{"compound": "CoB2", "space_group": "Fm-3m", "method": "PBE", "density [g/cm3]": 5.34, "energy relative to competing phases [meV per atom]": 634, "cohesive energy E_c [eV per atom]": 5.47, "DOS at E_F [per eV per atom]": 0.56}
{"compound": "cubic RuSe2", "method": "r2SCAN", "bulk modulus B [GPa]": 149}